Q: What does PBE give for a (112̄0)-oriented GaBNSb surface (P3m1, no. 156) (6.9 Å thick film) (remark: doubtful: it includes the strain energy of another functional's geometry)?
A: The E_surf is 0.23 J m⁻².

Task: estimate the PET-OMAD-S (machine-learned potential) result for the (10-10) surface of delta-AuSn (P63/mmc) (7.5 Å film).
Answer: E_surf 0.65 J m⁻²